formula; space group; case; theory; result
AlHgCsTe3; P21/c, no. 14; temperature: 300; r2SCAN; c-axis κ_lat at 300 K from first-principles Boltzmann transport (r²SCAN) 0.35 W/(m·K)
B5C2; C2/c; -; r2SCAN+rVV10; volume 6.8 Å³/atom
GaLaN2; P4/nmm, no. 129; -; r2SCAN; volume 13.8 Å³/atom
Cs8AlO4; Ibam; -; r2SCAN; volume 50.3 Å³/atom
GaCsCl3; Fm-3m, no. 225; -; r2SCAN+rVV10; "elastic shear modulus 13 GPa; Young's modulus 33 GPa"
Al20Si4P15; Pmma, no. 51; -; PBEsol; enthalpy of formation -0.36 eV/atom
RuNdO3 perovskite; -; double counting: following, bands: r2scan, kelvin: 600; r2SCAN+DMFT at 600 K; "relative change in ρ at one-tenth of the assumed scattering rate 20 %; κ_el (DMFT, PM phase, T = 600 K) 1.3 W/(m·K)"
BePt6Ir2Si3 (111); F-43m, no. 216; -; r2SCAN; surface energy 1.86 J m-2